Calculated properties

Q: What does r²SCAN give for Ag1 O6 Ra2 Re1 in Fm$\bar{3}$m, No. 225?
A: The volume is 15.6 Å^3/atom.

Task: estimate the r2SCAN+U result for CaNi(SeO3)2 in P21/c.
Answer: volume 12.6 Å^3/atom

Q: What does r²SCAN give for Mg2 Pd2 Sn1 in P$\bar{3}$m1, No. 164?
A: The volume is 19.2 Å^3/atom.

Q: What does r²SCAN give for full-Heusler Ru$_2$TiGa?
A: The volume is 13.9 Å^3/atom.

Task: estimate the r2SCAN+U+rVV10 result for Br4 I2 Mo1 Zr1 in C2/m, No. 12.
Answer: volume 32.6 Å^3/atom

Q: What does r²SCAN give for Pb1 Y3 in Pm$\bar{3}$m, No. 221?
A: The volume is 29.5 Å^3/atom.

Q: What does r2SCAN+U give for Cl4 Cs1 Mn1 in R$\bar{3}$, No. 148?
A: The volume is 30.4 Å^3/atom.

Q: What does r²SCAN give for C2 Fe1 O6 Rb1 in R$\bar{3}$m, No. 166?
A: The volume is 12.7 Å^3/atom.

Q: What does HSEsol give for Nb1 S4 in C2/m, No. 12?
A: The volume is 23.5 Å^3/atom.

Q: What does r²SCAN give for B2 Mg1 O4 in I$\bar{4}$, No. 82?
A: The volume is 8.3 Å^3/atom.

Task: estimate the r2SCAN+rVV10 result for Au2 S2 Te1 in P2/c, No. 13.
Answer: volume 24.5 Å^3/atom

Task: estimate the r²SCAN result for Cs1 Lu1 Se5 Zn3 in R3m, No. 160.
Answer: volume 26.1 Å^3/atom